Simulation summary

Boltzmann equation in r2SCAN+rVV10 gives As2MnSe4 [C2/m, #12] (remark: without scattering by spins) a ratio of the best direction's lattice thermal conductivity to the worst's at 300 K by the Boltzmann equation in r2SCAN of 4.89, a lattice thermal conductivity in its worst direction at 300 K by the Boltzmann equation in r2SCAN of 0.58 W/(m K) and a mean lattice thermal conductivity in r2SCAN with dispersion forces at 300 K of 1.59 W/(m K).

Boltzmann equation in r2SCAN predicts that BaAu2SiSe4 [I222] has a ratio of the best direction's lattice thermal conductivity to the worst's at 300 K by the Boltzmann equation in r2SCAN of 3.52, a lattice thermal conductivity in its worst direction at 300 K by the Boltzmann equation in r2SCAN of 0.38 W/(m K), a mean width of the phonons, as a share of their frequency, in r2SCAN at 300 K of 3.6 % and a mean lattice thermal conductivity at 300 K by the Boltzmann equation in r2SCAN of 0.86 W/(m K).

Boltzmann equation in r2SCAN+rVV10 gives CuAlSiSe4 [I-4] a ratio of the best direction's lattice thermal conductivity to the worst's at 300 K by the Boltzmann equation in r2SCAN of 1.37, a lattice thermal conductivity in its worst direction at 300 K by the Boltzmann equation in r2SCAN of 5.91 W/(m K), a mean width of the phonons, as a share of their frequency, in r2SCAN with dispersion forces at 300 K of 1.2 % and a mean lattice thermal conductivity at 300 K by the Boltzmann equation in r2SCAN of 6.63 W/(m K).

Boltzmann equation in r2SCAN predicts that As7BiGa8 [F-43m, #216] has a ratio of the best direction's lattice thermal conductivity to the worst's at 300 K by the Boltzmann equation in r2SCAN of 1.00, a lattice thermal conductivity in its worst direction at 300 K by the Boltzmann equation in r2SCAN of 18.44 W/(m K), a mean width of the phonons, as a share of their frequency, at 300 K by the Boltzmann equation in r2SCAN of 0.53 % and a mean lattice thermal conductivity at 300 K by the Boltzmann equation in r2SCAN of 18.44 W/(m K).

Boltzmann equation in r2SCAN gives NiO4W [P2/c, #13] (remark: without scattering by spins) a ratio of the best direction's lattice thermal conductivity to the worst's at 300 K by the Boltzmann equation in r2SCAN of 1.73, a lattice thermal conductivity in its worst direction at 300 K by the Boltzmann equation in r2SCAN of 7.06 W/(m K) and a mean lattice thermal conductivity at 300 K by the Boltzmann equation in r2SCAN of 9.28 W/(m K).

Boltzmann equation in r2SCAN predicts that AsNiO3 [P1, #1] (remark: without scattering by spins) has a ratio of the best direction's lattice thermal conductivity to the worst's at 300 K by the Boltzmann equation in r2SCAN of 2.27, a lattice thermal conductivity in its worst direction at 300 K by the Boltzmann equation in r2SCAN of 4.08 W/(m K) and a mean lattice thermal conductivity in r2SCAN at 300 K of 6.66 W/(m K).

Boltzmann equation in r2SCAN gives AsCuGeS [R3m, #160] (remark: without scattering by electrons) a ratio of the best direction's lattice thermal conductivity to the worst's at 300 K by the Boltzmann equation in r2SCAN of 1.19, a lattice thermal conductivity in its worst direction at 300 K by the Boltzmann equation in r2SCAN of 12.97 W/(m K) and a mean lattice thermal conductivity in r2SCAN at 300 K of 14.62 W/(m K).

Boltzmann equation in r2SCAN predicts that CrIn3Mg2S8 [R-3m, #166] (remark: without scattering by spins) has a ratio of the best direction's lattice thermal conductivity to the worst's at 300 K by the Boltzmann equation in r2SCAN of 1.02, a lattice thermal conductivity in its worst direction at 300 K by the Boltzmann equation in r2SCAN of 7.24 W/(m K) and a mean lattice thermal conductivity in r2SCAN at 300 K of 7.3 W/(m K).